Computed values

With DD-RSH-CAM with spin-orbit coupling, we obtain for Ba2La2Se5 in Cmce, #64 a calculated difference between the lowest direct and fundamental band gaps (E_dir − Eg) in DD-RSH-CAM of 0.03 eV. With r²SCAN+rVV10, we obtain for NiIn15Se16S8 in Cm, #8 an average volume per atom of 32.2 Å3/atom. With r²SCAN, we obtain for the (20-1) surface of SrLaNiRuO6 in Cm (remark: may be polar) a γ_surf of 1.42 J/m². Calculations on InSb2Te4 in R-3m, #166 with r²SCAN+rVV10 yield an elongation of the equilibrium crystal habit of 1, a flatness of the equilibrium crystal shape of 1.936, a percentage area of the main crystallographic form in the equilibrium habit of 38 %, an average surface energy γ_avg of the Wulff particle of 0.28 J/m², an energy of formation of a 5 nm nanocrystal of -0.113 eV per atom and an equilibrium morphology sphericity of 0.88.